r2SCAN predicts that an O atom (bonded to 3 Ga; 3.06 Å from the defect) at an O vacancy (charge 0; the missing O was bonded to 3 Ga; nearest metals Ga at 1.1 Å, Ga at 1.7 Å, Ga at 2.6 Å, Ga at 3.1 Å and Ga at 3.5 Å) in amorphous Ga<sub>2</sub>O<sub>3</sub> (remark: not checked against measurements; a learned potential made the glass; with the core hole its sign may differ) has an initial-state oxygen 1s core-electron binding energy minus its mean value in the film without defects of 0.27 eV and an initial-state oxygen 1s core-electron binding energy minus that of the same atom without the defect of 0.14 eV.
RPBE//rev-vdW-DF2 gives the ZrSi<sub>2</sub>(130) surface [Cmcm, #63] (outer planes as cut: Si/Si/ZrSi/Si at depths of 0.0/1.5/1.7/2.7 Å, axes: 3.7 × 14.8 × 3.7 Å) (remark: not checked against measurements; the surface reconstructs far from this termination) a surface energy γ (at mid-range chemical potentials) of 1.38 J m⁻².
B2GP-PLYP-D3(BJ)//ωB97X-D3(BJ) gives the F-loss channel forming BH<sub>2</sub>⁻ in DEA to gaseous BH<sub>2</sub>F (remark: not checked against measurements; a ground state's spin is unsure) a 0 K thermochemical threshold energy of 7.07 eV.
r2SCAN gives the Si<sub>i</sub> defect in low quartz (SiO<sub>2</sub>) (charge +4, C1 symmetry, local vibrational mode: the only one found about its light atoms, mostly of atoms other than the defect's Si, in a phonon gap) (remark: further local modes may be missing) a KE(O)/KE(mode) for O at 1.75 Å from defect Si (higher ratio of 2 such atoms) of 0.46 and a KE(O)/KE(mode) for O at 1.75 Å from defect Si (lower ratio of 2 such atoms) of 0.40.
rev-vdW-DF2//r²SCAN+rVV10 gives the reaction Hf* + PEt3(g) → Hf(PEt3)* at a top Hf atom (originally bonded to 4 O and 3 Cl) on HfO<sub>2</sub>(-111) (monoclinic, chlorinated surface, 9.2 Cl/nm²) (1.31 nm² cell) (remark: not checked against measurements; a state may be metastable; includes the strain of a crowded layer; may include a rearrangement of the surface) a reaction energy of the ligand's uptake of -1.71 eV.
LDA gives SrTiO<sub>3</sub> crystallized in a perovskite lattice ((110) film clamped to the lattice of LaNiO3, space group Imma, pseudocubic axes a ≤ b, single domain at 0 K and fixed strain) (remark: the same calculation in r2SCAN+rVV10 missed its lab check; functionals disagree on whether it's polar; omits the quantum motion that keeps real SrTiO3 non-polar) an out-of-plane dielectric constant between fields of ±1 MV/cm of 204, an induced OOP polarization at a bias field of 1 MV/cm of 18.00 μC/cm² and an energy-storage density W at 1 MV/cm normal to the film of 6.48 J/cm³.
HSE06 ΔSCF on r²SCAN geometries gives an In atom (neighbours O at 2.06, 2.25, 2.26, 2.27 and 2.29 Å; H at 1.83 Å; nearest metal Zn at 3.12 Å; 1.83 Å from the defect) at interstitial H (charge -1; as H on metal; nearest metals In at 1.8 Å, In at 2.0 Å, In at 2.9 Å, In at 3.0 Å and Ga at 3.0 Å) in amorphous In-Ga-Zn-O (In:Ga:Zn = 4:1:1) (remark: not checked against measurements; a learned potential made the glass; usually not the lowest form at this charge; without the cell's charged background, about 0.2 eV higher per unit of positive charge) an In 3d XPS binding energy shift vs. the mean over In atoms in the defect-free film of -0.33 eV.
transition-state theory on r²SCAN+rVV10 (no better than guessing on published processes) predicts that the initial uptake of HfCl4 after the inhibitor 2,2,6,6-tetramethyl-3,5-heptanedione (enol) (100 Pa; a layer with a one-molecule gap in each cell wherever it stays) on bare Cu(111) versus amorphous HfO2 with 6.7 OH per nm² (precursor at 10 Pa) (remark: this method missed its lab check on sticking probabilities; first steps on ideal surfaces, not a film's selectivity; one patch of a glass that a learned potential made; this approach missed its lab check on selectivity; uptake on Cu(111) is rough) has a log10(R_Cu(111)/R_HfO<sub>2</sub>) for uptake at 150 °C of 0.0.